Q: What does ωB97X-D3(BJ) give for gaseous TiCl3(OtBu)⁺ (doublet, cation of: (tert-butoxo)trichlorotitanium) (remark: the ion is at best metastable)?
A: The largest Cl-Ti-O angle is 110 degrees.